Simulation summary

a-SiO2 with a surface OH coverage of 4.1 per nm², butanal adsorbed, cell footprint 1.45 nm² by transition-state theory on HSE06-D3(BJ)//r2SCAN+rVV10 (remark: not checked against measurements; one patch of a glass that a learned potential made; the slab has a lower form) -> Arrhenius activation energy Ea,des for desorption of the intact molecule, T = 250 °C 1.12 eV, log10(k_des/s⁻¹) for molecular desorption at 150 °C 4.6, log10(k_des/s⁻¹) for molecular desorption at 250 °C 7.2, log10(k_des/s⁻¹) for molecular desorption at 350 °C 8.9, log10(k_des/s⁻¹) for molecular desorption at 450 °C 10.1
dissociation of adsorbed BH3 into adsorbed BH2 and H on Ru(0001) by RPBE//rev-vdW-DF2 -> reaction barrier measured from the adsorbed reactant 0.33 eV, saddle-point energy with respect to the gaseous reactant -2.04 eV